Calculated properties

| crystal | symmetry | case | theory | remark | energy of substitution [eV] |
|---|---|---|---|---|---|
| Cd3MgSe3Te | P3m1 | As-on-Se substitution (As_Se) (site 3 of 3), on 1 of 12 sublattice sites | HSE06 | doubtful: it includes the strain energy of another functional's geometry | 2.37 |
| Cr-Ir compound Cr3Ir | Pm-3n | In-on-Ir substitution (In_Ir), on 1 of 8 sublattice sites | TPSS | doubtful: it includes the strain energy of another functional's geometry | 1.88 |
| enargite (AsCu3S4) | - | Se-on-As substitution (Se_As), on 1 of 4 sublattice sites | r2SCAN+rVV10 | - | 1.66 |
| Ag3PS4 | Pmn21 | Ta-on-Ag substitution (Ta_Ag) (site 1 of 2), on 1 of 12 sublattice sites | PET-OMat-S+D3(BJ) (machine-learned potential) | - | 0.69 |
| Ba2Au4AgSi3 (barium gold silver silicide) | C222 | Ge-on-Si substitution (Ge_Si) (5-fold site), on 1 of 9 sublattice sites | PET-OMAD-S (machine-learned potential) | - | -0.09 |
| hcp Au | P63/mmc | substitutional Zn atom (Zn_Au), on 1 of 36 sublattice sites | OFR2 | doubtful: it includes the strain energy of another functional's geometry | -0.60 |
| GaAl3N4 (gallium aluminum nitride) | P-4m2 | Hg-on-Al substitution (Hg_Al) (site 2 of 2), on 1 of 24 sublattice sites | PBEsol | - | 6.84 |
| HfRu2FeC (hafnium ruthenium iron carbide) | P2/m | Zr-on-Hf substitution (Zr_Hf), on 1 of 6 sublattice sites | r²SCAN | - | 0.14 |